{"compound": "ordered In0.8Ga0.2P0.4As0.6", "space_group": "R3m", "system": "biaxially strained by +0.5% in the (11-20) plane", "method": "MACE-MPA-0 (machine-learned potential)", "energy relative to the unstrained cell [meV/atom]": 0.446, "mean in-plane stress, positive in tension [GPa]": 0.522}
{"compound": "ordered AlP0.2As0.8", "space_group": "R3m", "system": "biaxially strained by -1% in the (0001) plane", "method": "revTPSS", "hole mass (harmonic mean over directions) [m_e]": 0.297, "energy relative to the unstrained cell [meV/atom]": 2.406, "mean in-plane stress, positive in tension [GPa]": -1.713}